According to SG4, NbTiC2 (space group Pmmn, orthorhombic) (on the lattice of ZrTiC2) has an average DOS within approximately ±0.2 eV of the Fermi level of 0.340 states/eV per atom.